First-principles data

formula	functional	2p orbital population per O atom (occupied states)	barycentre of the filled part of the O 2p band referenced to the valence band edge Ev [eV]
hillite Ca₂Zn(PO₄)₂·2H₂O	DFT-r2SCAN	5.1	-2.93